First-principles data

HISS run on extra hydrogen atom in an interstitial position near the (001) Si/SiO2 boundary (atomistic model 2), depth 1.4 Å in Si (interface 1), bonded to 2 Si in charge state +1 and to 1 Si in charge state -1 (remark: one site in one model; includes a wider rearrangement of the stack; the same calculation in HSE06 missed its lab check) finished: thermodynamic transition level ε(+1/0) relative to the Si valence band maximum = 0.65 eV, thermodynamic transition level ε(0/-1) relative to the Si valence band maximum = 1.23 eV
DFT-r2SCAN run on O interstitial near the interfaces of a HfO2/SiO2/Si(001) gate stack, 1.9 Å into the amorphous HfO2 from interface 2, the first interface of SiO2 with HfO2, bonded to 2 Hf + 1 O at charge 0, bonded to 3 Hf at charge -2 (remark: one site in one model; one charge is only metastable; the same calculation in HSE06 missed its lab check) finished: thermodynamic transition level ε(0/-2) relative to the Si valence band maximum = -1.75 eV